DFT results

Within r2SCAN+U, MnP2O6 in C2/c is found to have an absolute difference between majority- and minority-spin VBM energies of 0.06 eV and an energy separation between the spin-up and spin-down conduction band minima of 0.23 eV.